First-principles data

Q: What does r2SCAN+rVV10 give for an isolated slab with 8 metal-atom layers built from bulk ferroelectric Pca21 HfO₂ in the (101) orientation (polar axis c, with 1 × (3 O replaced by 2 N) on each face per 36 Å² cell, faces named by its polarization as cut) (remark: not checked against measurements; the film left that phase as it relaxed, and what it became depends on the search)?
A: The excess stress per surface in the direction of the 5.01 Å cell edge (positive values tensile) is -3.51 N/m, the excess stress per surface transverse to the 5.01 Å cell edge (positive values tensile) is 7.13 N/m and the per-face excess shear stress magnitude along the 5.01 Å cell vector is 0.02 N/m.